First-principles data

InGa2Al2P5 (R3m), (11-20) surface, 5.9 Å film; vdW-DF2; E_vac − E_CBM 4.89 eV
Bi2Te3 (R-3m), sheet, 2 layers; DFT-LDA; E_vac − E_CBM 4.75 eV [expt.: Bi2Te3 (R-3m): electron affinity 5.2 eV]
CrTiI₆ (R3, no. 146), atomically thin sheet, 1 layer; PBE+D3(BJ); E_vac − E_CBM 4.71 eV
VKSe₂ (C2/c, no. 15), (001) surface, 7.8 Å film; DFT (PBEsol); E_vac − E_CBM 3.78 eV
ordered Si₀.₅Ge₀.₅ (P6₃/mmc, no. 194), (0001) surface, 19.3 Å film, hydrogen-capped; DFT (PBEsol); E_vac − E_CBM 3.71 eV
wurtzite indium(III) nitride (P6₃mc, no. 186), (112̄0) surface, 7.1 Å film; r2SCAN meta-GGA; E_vac − E_CBM 4.76 eV [expt.: InN (P63mc): electron affinity 5.8 eV (approximate)]
ordered In₀.₅Ga₀.₂₅Al₀.₂₅As (Cm, no. 8), (010) surface, 4.2 Å film; DFT (PBEsol); E_vac − E_CBM 3.69 eV
In5P4As (I-4m2), (100) surface, 8.5 Å film; DFT-LDA; E_vac − E_CBM 4.31 eV